{"formula": "ordered GaP0.5Sb0.5 (11-20)", "sg": "P3m1, No. 156", "case": "6.2 Å film", "xc": "MACE-MPA-0 (machine-learned potential)", "surface energy per unit area [J/m^2]": 0.39}
{"formula": "InSbTe3", "sg": "Cc", "case": "(010) surface, 8.2 Å film", "xc": "GGA-PBE", "ionisation energy [eV]": 5.30}
{"formula": "ordered Sn0.25Si0.25Ge0.5", "sg": "Cm, No. 8", "xc": "GGA-PBEsol", "E_form [eV atom⁻¹]": 0.05}
{"formula": "Ti2CO (11-20)", "sg": "R-3m, No. 166", "case": "9.0 Å film", "xc": "PBE+U", "DOS near EF (about ±0.2 eV) [states/eV per atom]": 0.358}
{"formula": "Ta2NbN3", "sg": "R32, No. 155", "case": "Hf replacing Ta, 1 in 8", "xc": "optB88-vdW", "calculated gap between the highest occupied and lowest unoccupied levels [eV]": 0.000}
{"formula": "NbSeTe", "sg": "P63mc, No. 186", "xc": "MACE-MPA-0 (machine-learned potential)", "remark": "doubtful: it includes the strain energy of another functional's geometry", "E_form [eV atom⁻¹]": -0.65}
{"formula": "KSnAs", "case": "(10-10) film, about 7 Å thick, with Sb for the outermost As", "xc": "PBE0@PBE", "calculated direct band gap [eV]": 1.610}
{"formula": "bcc In (001)", "case": "11.2 Å film", "xc": "r2SCAN+D4", "remark": "doubtful: the k-mesh, or the interpolation on it, may be too coarse", "DOS near EF (about ±0.2 eV) [states/eV per atom]": 0.473}
{"formula": "3R-NbS2", "case": "sheet, 2 layers", "xc": "PBE+D3(BJ)", "electron work function [eV]": 6.09}
{"formula": "ordered Ge0.3Si0.7", "sg": "P1, No. 1", "case": "neutral Si self-interstitial, 30-atom cell", "xc": "GGA-PBE", "maximum host-atom displacement [Å]": 0.274}
{"formula": "ordered HgSe0.4Te0.6 (11-20)", "sg": "R3m, No. 160", "case": "4.6 Å film", "xc": "GGA-PBE", "ionisation energy [eV]": 5.20}
{"formula": "YMn6Sn5Ge", "sg": "P-6m2", "xc": "GGA-PBEsol", "magnetic moment [Bohr magnetons per atom]": 0.97}